Simulation summary

Formula, Symmetry, Functional, Maximum polar-mode LO frequency ω_LO [1/cm]
CuAlS2, P-4m2, r2SCAN, 503